crystal & space group & theory & remark & hole mass (harmonic mean over directions) [m_e] \\
\hline
PbHgTe$_2$ & R3m, No. 160 & PBE+D3(BJ) & doubtful: the gap is so narrow that the bands may be inverted & 0.336 \\